First-principles data

compound	space group	system	functional	near-Fermi-level density of states (DOS, window half-width ≈ 0.2 eV) [states/eV per atom]
tetragonal Zr₂AuGe₂(100) surface	P4/mbm	13.6 Å thick layer	HISS	0.393